- C6H16Cl2P2Sn [P-1, no. 2]: r2SCAN+rVV10 bulk modulus 13 GPa